DFT results

[r2SCAN] amorphous phase of In-Ga-Zn-O with 1:3:6 cation stoichiometry, O atom (neighbours Ga at 1.79 Å (which has 4 O), Zn at 1.93 Å (4 O), Zn at 1.99 Å (4 O); 3.57 Å from the defect) at an O vacancy holding one H (charge +1; as H on metal; the missing O was bonded to 1 In, 2 Ga and 1 Zn; nearest metals Ga at 1.8 Å, Zn at 1.9 Å, In at 2.6 Å, Ga at 2.9 Å and Ga at 3.3 Å) (remark: such values missed their lab check; a learned potential made the glass; includes a lasting rearrangement of the glass): quadrupole coupling C_Q of ¹⁷O = 5.18 MHz, field-gradient asymmetry η = 0.66
[HSE06 on r²SCAN geometries] amorphous In-Ga-Zn oxide (In:Ga:Zn = 10:1:1), O atom (bonded to 2 Ga and 1 Zn; 3.29 Å from the defect) at an O vacancy holding two H (charge +2; as one H on metal and a hydroxyl; the missing O was bonded to 2 In, 1 Ga and 1 Zn; nearest metals In at 2.1 Å, Zn at 2.2 Å, In at 2.2 Å, Ga at 2.4 Å and Ga at 3.7 Å) (remark: such values missed their lab check; a learned potential made the glass): quadrupole coupling C_Q of ¹⁷O = 4.53 MHz
[r2SCAN] low-density a-InGaZnO4 (ρ = 4.75 g/cm³), O atom (bonded to 1 In and 3 Zn; 3.38 Å from the defect) at an O vacancy (charge +2; the missing O was bonded to 1 In, 1 Ga and 1 Zn; nearest metals Ga at 2.1 Å, In at 2.5 Å, Zn at 2.5 Å, In at 3.3 Å and Ga at 3.4 Å) (remark: such values missed their lab check; a learned potential made the glass): quadrupole coupling C_Q of ¹⁷O = -1.48 MHz, field-gradient asymmetry η = 0.46
[r2SCAN] amorphous phase of In-Ga-Zn-O with 2:1:2 cation stoichiometry, O atom (bonded to 1 In and 3 Ga; 2.77 Å from the defect) at an O vacancy holding two H (charge +2; as one H on metal and a hydroxyl; the missing O was bonded to 2 In, 1 Ga and 1 Zn; nearest metals Zn at 1.9 Å, In at 2.2 Å, Ga at 2.4 Å, In at 2.6 Å and Zn at 3.2 Å) (remark: such values missed their lab check; a learned potential made the glass): quadrupole coupling C_Q of ¹⁷O = 1.69 MHz, field-gradient asymmetry η = 0.34